compound  symmetry  case  measured  functional  remark  result
CsMg₃ZnPAs₂  Pmm2, no. 25  -  -  TASK  -  directional harmonic mean hole mass ⟨1/m_h*⟩⁻¹ 0.588 m_0
ZrTi₃B₂  Cm, no. 8  -  -  PET-OMat-S (machine-learned potential)  -  volume per atom 14.1 A^3/atom
FeCu3C6N6  P-31m  -  -  HSE06  -  magnetic moment 0.06 μ_B/atom
RuIr₂Co₂  P3̄m1, no. 164  spins parallel  -  LDA  -  highest spin moment of any atom 1.650 μB
MgAl₂O₄ spinel  -  -0.75% uniaxial strain along [111]  unstrained MgAl2O4 (spinel, Fd-3m): refractive index = 1.718 (at 589 nm, red gem spinel)  r2SCAN-L  -  reflectivity at 589 nm 6.959 %; optical constant n at 589 nm 1.717; k (589 nm) 0.000; optical constant n at 193 nm 1.965; k (193 nm) 0.158
V₂MoGe₂  P4/mbm, no. 127  -  -  HSE06  -  ΔE_f -0.20 eV atom⁻¹
BaLa2Co  R-3m  -  -  HSE06  -  theoretical band gap E_g 0.00 eV
CrF₆  R3̄, no. 148  +1.5% biaxial strain in the (11-20) plane  -  rev-vdW-DF2  -  theoretical band gap E_g 1.75 eV
Fe3Al2  Fdd2  -2.4% biaxial strain in the (010) plane  -  MEAM (force field)  -  E(ε) − E(0) 11.25 meV atom⁻¹; half-trace of the in-plane stress tensor (compression negative) -6.092 GPa
YRu₃AlSn  P6/mmm, no. 191  -  -  HISS  -  theoretical band gap E_g 0.00 eV
AgLiWO4  I-4  -  -  PBE0  -  theoretical band gap E_g 5.01 eV
KPdAu₃C₆N₆  P312, no. 149  -  -  TPSS  doubtful: the average over energy may be far from the value at the Fermi level itself, and can even change the other way  density of states N(E) averaged over approximately E_F ± 0.4 eV 0.329 states/eV per atom